Calculated properties

1. tetragonal (P42/nmc) Hf0.5Zr0.5O2 with Si on 18.8% of the cation sites, stress-free, one quasi-random Hf13Zr13Si6O64 cell: r2SCAN+rVV10 (remark: the tetragonal cell is distorted, and is tetragonal only on average; the cell is held, and may deform if free) effective polar phonon frequency 291 cm-1